Computed values

## C on Si's site near the interface of nitrided SiO2 on the polar faces of 4H-SiC, 1.1 Å into the 4H-SiC from interface 2, the C face, (000-1), of 4H-SiC against nitrided SiO2, at a site bonded to 2 C + 2 N
TASK results
remark: one site in one model; includes a wider rearrangement of the stack; its rebonding leaves an atom further out short of a bond; the same calculation in HSE06 missed its lab check
(+1/0) charge transition level above the VBM of 4H-SiC: 0.51 eV